Simulation summary

We ran r2SCAN+rVV10 on a surface Rh atom (bonded to 9 Rh, and to O of the adsorbate; level with the adsorbate-free surface's top heavy atom; one of 2 alike) beside intact adsorbed CF3COOH on pristine Rh(111) (surface coverage 1.01 nm⁻²) and found that its shortest bond length Rh-Rh is 2.65 Å, its longest bond length Rh-Rh is 2.76 Å and its bond length Rh-O (to the adsorbate) is 2.19 Å.